DFT results

At the SOGGA level, the (110) surface plane of Cu4RuY5 in P4/mmm, tetragonal (9.6 Å thick film) shows an electronic density of states near the Fermi level (within about 0.2 eV) of 0.839 states/eV per atom.